Calculated properties

rev-vdW-DF2 gives Ti(C2H4)I3 adspecies on the Al termination of Al3Ti(110) (remark: some starts fell apart, so it may be short-lived) a closest Ti(ads)–Al(surf) contact of 2.72 Å, a nearest-neighbour distance from adsorbate Ti to surface Ti of 2.80 Å, a closest C(ads)–Al(surf) contact of 2.04 Å, a closest I(ads)–Al(surf) contact of 2.71 Å, a d_Ti–C of the adsorbed species of 2.37 Å and a C–C bond distance in the adsorbate of 1.53 Å.